Calculated properties

| Crystal | Symmetry | Method | Result |
|---|---|---|---|
| YRu4Sn6 | I-42m | DFT-PBEsol | V/N 21 Å³ per atom |
| IrAgZnGa | F-43m | PET-OMat-S (machine-learned potential) | Hill shear modulus 28.40 GPa; VRH Young's modulus 79.89 GPa; C11 151.2 GPa; C12 137.7 GPa; C44 65.79 GPa; ν (Hill average) 0.406 |